DFT results

| compound | space group | theory | remark | result |
|---|---|---|---|---|
| NbTi3 | Pmmn, no. 59 | LAK | doubtful: it includes the strain energy of another functional's geometry | formation energy 0.07 eV/atom |
| BaGaPd2 | R-3m, no. 166 | r2SCAN meta-GGA | - | formation energy -0.72 eV/atom |
| PtGe2 | Pnnm | DFT (PBEsol) | - | density of electronic states g(E) within roughly 0.4 eV on either side of the Fermi level 0.369 states/eV per atom |
| Cr3Si-type PtV3 | - | DFT (PBEsol) | - | formation energy -0.45 eV/atom |